First-principles data

Q: What does r²SCAN give for hexagonal Al3Hf2Ta2 (P6/mmm)?
A: The bulk modulus is 151 GPa.

Task: estimate the r²SCAN result for orthorhombic cadmium germanium nitride (Pmc2_1).
Answer: bulk modulus 160 GPa

Q: What does r2SCAN+U give for orthorhombic Ba2Fe6O11 (Pnnm)?
A: The bulk modulus is 99 GPa.

Task: estimate the r²SCAN result for rhombohedral InY2Zn16 (R3m).
Answer: bulk modulus 93 GPa

Task: estimate the r2SCAN+U result for monoclinic GeO9V3 (Cc).
Answer: bulk modulus 51 GPa

Task: estimate the r²SCAN result for orthorhombic AlFeTi (Amm2).
Answer: bulk modulus 129 GPa

Q: What does r²SCAN give for cubic Ce2Nd2O7 (Fd-3m)?
A: The bulk modulus is 145 GPa.

Task: estimate the r²SCAN result for monoclinic LiNaO7P2Zn (P2_1/c).
Answer: bulk modulus 55 GPa